Computed values

Formula & Symmetry & System & Functional & Result \\
\hline
orthorhombic La$_3$Li$_2$Sn$_2$ & Immm, No. 71 & (001) in-plane biaxial strain of -2.4% & vdW-DF2 & DOS within ~0.2 eV of E$_F$ 1.022 states/eV per atom \\
trigonal HfV$_2$SSe$_5$ & P3m1, No. 156 & - & r2SCAN+D3(BJ) & DOS within ~0.2 eV of E$_F$ 0.435 states/eV per atom; spin polarization near the Fermi level 78.66 %; maximum spin magnetic moment on a single atom 1.414 μ_B \\